Calculated properties

AlInO₃ (R3c, #161) by DFT (PBE) → theoretical width of the largest electronic gap close to E_F 2.703 eV, theoretical energy separation between the highest filled and lowest empty states 2.703 eV